According to PBEsol+D3(BJ), SrBaNH [R3m] has a calculated smallest direct gap of 1.624 eV. According to DFT-PBEsol, Ag1 Hf1 In1 Pd1 [F-43m] has a bulk modulus of 145 GPa. According to DFT (LDA), Ag1 Ga1 Hg2 Te4 [I-42m] (+1.2% biaxial strain in the (001) plane) has a calculated band gap of 0.0 eV. According to OFR2, MoN2 [P-6m2] (-3% biaxial strain in the (0001) plane, other dimensions held) has an energy relative to the unstrained cell of 42.36 meV/atom and a mean in-plane stress, positive in tension of -24.99 GPa. According to DFT-PBEsol, Al1 C1 In1 Ti2 [P4/mmm] has a bulk modulus of 146 GPa. At the DFT-PBEsol level, Mo4 Ta1 W3 [Pmmm] shows a volume of 16 Å³/atom. According to DFT-PBEsol, Ni8 Sn1 [I4/mmm] (+3% biaxial strain in the (001) plane, other dimensions held) has a magnetic moment of 0.3 μB/atom. At the DFT (r2SCAN) level, Li3 O4 U1 [I4/mmm] (remark: without LO-TO splitting) shows a highest zone-center phonon of 603 cm-1.